dissociation of adsorbed NiCl2 into adsorbed NiCl and Cl on CH3-precovered Al/Ni-terminated NiAl(110) (7.5 CH3/nm²), 0.94 nm² of surface per periodic cell; harmonic transition-state theory on RPBE//rev-vdW-DF2 (remark: the layer rearranges into a lower form than its reference; an adsorbed state may be short-lived; the layer has a lower arrangement that the search missed; the saddle has no imaginary mode on a rigid slab; the layer rearranges into a higher form than its reference, and a lower one may exist; the barrier may be too low, as DFT didn't follow the whole path); base-10 logarithm of the per-site reverse rate constant in s⁻¹ at 300 °C and unit coverages: -0.8
wurtzite AlN [P63mc], Mo on Al's site, charge 0, spin 1/2, about Cs symmetry, nucleus: Al with 4 N at 1.86 to 1.90 Å, 3.23 Å from the atom with the most spin, mean of 2 alike; HSE06 (remark: the ground state is unsure; the isotropic part lacks core polarization); ²⁷Al isotropic hyperfine coupling constant: 6.89 MHz; axial part b of the aluminum-27 hyperfine interaction (A∥ = A_iso + 2b): 1.02 MHz
germanium, complex formed by Sb at a substitutional site and Al at a substitutional site, C_3v configuration in the 0 charge state, lattice constants fixed at measured values; HSE06; Al–Ge separation averaged over 3 neighbours of the defect's aluminum atom (64-site supercell, single-k-point sampling): 2.423 Å
Ni [Fm-3m], Ag migration by the vacancy mechanism, path: the lowest for long-range travel, on Ni's site, paired with a vacancy of Ni; RPBE (remark: this method missed its lab check); minimum eigenvalue of ΔP_ij = P_ij(saddle) − ⟨P_ij(ground state)⟩, averaged over orientations, P being the elastic dipole tensor (positive for expansion): -1.9 eV; middle eigenvalue of ΔP = P_saddle − ⟨P_ground state⟩, with ⟨ ⟩ the average over orientations (positive for lattice expansion): 0.7 eV; maximum eigenvalue of the elastic dipole difference P_saddle − ⟨P_gs⟩, with ⟨ ⟩ the average over orientations (positive = expansive): 7.5 eV
monoclinic HfO2(-111) hydroxylated to 2.3 terminal OH/nm² and 2.3 bridging OH/nm², reaction OH* + EtOH → OEt* + H2O (surface group's replacement), calculated in a cell of 1.31 square nanometers; rev-vdW-DF2//r2SCAN+rVV10 (remark: not checked against measurements; the barrier may be largely the molecule's release from another site; the saddle covers only part of the step); activation energy from the adsorbed state: 0.37 eV; relative energy of the TS (separated reactants = 0): -0.98 eV; reverse barrier from the adsorbed products: 0.08 eV; largest energy rise from any state to any later state along the reaction coordinate, including product desorption: 1.29 eV
O2* dissociation to 2 O* on Ir(211) pre-covered with 9.1 O atoms/nm², 1.09 nm² of surface per periodic cell; RPBE//rev-vdW-DF2 (remark: the layer has a lower arrangement that the search missed; the layer rearranges into a higher form than its reference, and a lower one may exist; the search may have missed a lower arrangement of the layer); transition-state energy relative to that on the clean surface, both referenced to the gas phase: 2.15 eV
O diffusion along the (11-24)[1-100] symmetric tilt grain boundary in hcp Ru; RPBE (remark: the same calculation in r2SCAN missed its lab check); segregation energy relative to the most stable site in bulk Ru (negative = favourable): -1.82 eV
HF-driven scission of the Ge–O bond of Ge(GeH3)3–OGeH3, a cluster model of native germanium oxide, in aqueous solution, plus 3 explicit H2O, etchant conc. 1 M, proceeding associatively; LC-ωPBE-D3(BJ)/SMD//B3LYP-D4 (remark: this method missed its lab check; the change with temperature is unreliable; rough, as its top isn't a saddle); log10 of the Eyring rate constant per bond (s⁻¹) at 80 °C and 1 M etchant: 2.1
GaInSSe2 monolayer (α-In2Se3 type, Se-Ga-S-In-Se bottom to top), centred-middle-anion AbCaB stacking, both metals sixfold, clamped to the polar lattice, referenced to the polar form with its fourfold metal below; LDA (remark: not checked against measurements); energy relative to the polar phase: 577.02 meV per 5-atom cell
In adsorbed on free-standing monolayer 1T-ZrSe2; r2SCAN+rVV10; stable charge state at midgap Fermi level: 1 e
cyclo[C(CHCH3)CHCHCHCH]* on Rh(100); detailed balance with unit sticking on optB88-vdW//rev-vdW-DF2 (remark: the same calculation in rev-vdW-DF2 missed its lab check on binding energies); common logarithm of the desorption rate coefficient k_des in s⁻¹ at 200 °C: -22.3; common logarithm of the desorption rate coefficient k_des in s⁻¹ at 300 °C: -15.1; common logarithm of the desorption rate coefficient k_des in s⁻¹ at 400 °C: -10.1
non-crystalline In–Ga–Zn oxide with [In]:[Ga]:[Zn] = 3:2:1, In atom (bonded to 6 O at 2.10 to 2.24 Å), defect-free, melt-quenched sample 4; r2SCAN (remark: such values missed their lab check, which had only other elements; a learned potential made the glass); ¹¹⁵In NQCC (C_Q): 170 MHz; quadrupolar asymmetry: 0.69
non-crystalline In–Ga–Zn oxide with [In]:[Ga]:[Zn] = 2:3:1, Ga atom (bonded to 4 O and 1 H; to 5 O without the defect; 1.92 Å from the defect) at an O vacancy holding one H (charge -1; as H on metal; the missing O was bonded to 1 In, 2 Ga and 1 Zn; nearest metals Zn at 1.6 Å, Ga at 2.0 Å, Ga at 2.1 Å, In at 2.5 Å and Ga at 2.9 Å); LAK on r2SCAN geometries (remark: such values missed their lab check; a learned potential made the glass; it may ionize in a larger cell; metals trap two of the electrons, and in HSE06 such forms are almost never as stable as charge +1); ⁷¹Ga C_Q: 23.1 MHz
pristine amorphous Al2O3 surface, one impact of a neutral 35 eV Ar atom, incidence: normal, impact parameters: 0.79 Å (O, 0.6 Å deep) and 0.88 Å (Al, 1.2 Å deep), slab temperature: 0 K, depth origin: topmost host atom, positive downward; r2SCAN molecular dynamics (remark: one trajectory, not a mean; a learned potential made the glass); slab kinetic energy at 232.9 fs: 9.75 eV
O vacancy with extra NH, near the a-HfO2/a-SiO2 interface, z = 1.2 Å into amorphous HfO2, with z = 0 at interface 1; HSE06 (remark: one site in one model; a metastable level; its depth differs with its charge; this method missed its lab check); defect level (+1/0) above E_V of a-HfO2: 0.98 eV
bare GaSb(110) slab, etch step *GaF + HF(g) → *GaF-F + H (on 1 Sb), where F is shared with Ga (HF splitting its H-F bond; once the site has reacted with 1 HF), computational cell spanning 1.58 nm² in the surface plane; transition-state theory on r2SCAN+rVV10 (remark: not checked against measurements); log₁₀[r(1 Torr, 250 °C)/s⁻¹] for reaction from the gas phase (r per free site): 4.4; log₁₀[r(1 Torr, 600 °C)/s⁻¹] for reaction from the gas phase (r per free site): 3.7; log10 k (k in s⁻¹, reaction from the adsorbed state, 25 °C): 2.5; log10 k (k in s⁻¹, reaction from the adsorbed state, 250 °C): 6.9; log10 k (k in s⁻¹, reaction from the adsorbed state, 600 °C): 9.4
pristine Ta(110), ordered monolayer of the amine C12H27N (R-NH2 → RNH2*, R = dodecyl), packing density 4.35 molecules/nm², 1 per supercell; r2SCAN+rVV10 on rev-vdW-DF2 geometries (remark: this kind of calculation missed its lab check; such changes were mostly too negative); work-function modification Δϕ due to the coating: -3.04 eV
CH3CH(CH3)OH* → CH3CH(CH3)O* + H* on Mo(110) precovered with 2.9 (CH3)3CN/nm², 1.75 nm² of surface per periodic cell; r2SCAN+rVV10//rev-vdW-DF2 (remark: the same calculation in rev-vdW-DF2 missed its lab check on clean surfaces' barriers; the clean surface's cell may differ in width); transition-state energy relative to that on the clean surface, both referenced to the gas phase: 0.48 eV
GaP (F-43m) with Cd on 3.12% of the Ga sites (7.7×10²⁰ cm⁻³), periodic array of neutral dopants, at the undoped r2SCAN lattice, no spin-orbit coupling; TASK on r2SCAN geometries (remark: the same calculation in HSE06 missed its lab check); free-hole optical mass m_opt: 0.456 m₀; unscreened Drude plasma energy: 1.53 eV
amorphous In-Ga-Zn oxide (In:Ga:Zn = 5:1:3), In atom (bonded to 5 O and 1 H; to 6 O without the defect; 1.89 Å from the defect) at an O vacancy with one H 2.5 Å away (charge -1; as H on metal; the missing O was bonded to 2 In, 1 Ga and 1 Zn; the metals nearest to the vacant site are In at 1.8 Å, In at 1.9 Å, In at 2.7 Å, In at 3.3 Å and Ga at 3.6 Å); HSE06 on r2SCAN geometries (remark: such values missed their lab check, which had only other elements; a learned potential made the glass; it may ionize in a larger cell; metals trap two of the electrons, and in HSE06 such forms are almost never as stable as charge +1); ¹¹⁵In NQCC (C_Q): 192 MHz
near-interface hydrogen interstitial in SiO2/Si(001) model 2, interface 1, 1.1 Å deep in Si, 2 bonded Si neighbours when charged +1, 1 when charged -1; HSE06 (remark: one site in one model); net spin moment, q = 0: 1 μ_B; minimum bond length at the H atom (H–Si bond), charge state 0: 1.532 Å; net atomic charge on the H atom from IAO population analysis, charge state 0: -0.16 e; maximum on-site spin moment from Hirshfeld partitioning, on Si, charge state 0: 0.38 μ_B
bare Al(111), band of the symmetric Mo-C stretch of C bonded to Mo and O (one mode per cell) at the reacting site after the step Mo(CO)6 → Mo(CO)5* + CO*, 1.1 nm² cell; PBEsol (remark: such values missed their lab check in r2SCAN+rVV10; the product may have lower forms); harmonic frequency ω: 468 1/cm
(101) surface of α-cristobalite SiO2 with 4.9 Q³ silanols/nm², band of the umbrella of CH3 bonded to Si (2 modes per cell) at the reacting site after the step O-H* + SiMe3(NC4H8) → O-SiMe2(NC4H8)* + CH4, cell covering 1.6 square nanometres; r2SCAN+rVV10 (remark: such values missed their lab check in r2SCAN+rVV10; the product may have lower forms); lowest harmonic frequency in the band: 1270 1/cm; harmonic wave number of the uppermost mode in the band: 1280 1/cm
non-crystalline In–Ga–Zn oxide with [In]:[Ga]:[Zn] = 2:1:3, O atom (bonded to 1 In, 1 Ga and 2 Zn; 3.15 Å from the defect) at an O vacancy holding one H (charge -1; as H on metal; the missing O was bonded to 3 In and 1 Zn; nearest metals In at 2.0 Å, Zn at 2.4 Å, In at 2.4 Å, In at 2.5 Å and Zn at 2.9 Å); HSE06 on r2SCAN geometries (remark: such values missed their lab check; a learned potential made the glass; metals trap two of the electrons, and in HSE06 such forms are almost never as stable as charge +1; includes a lasting rearrangement of the glass); ¹⁷O C_Q: 2.76 MHz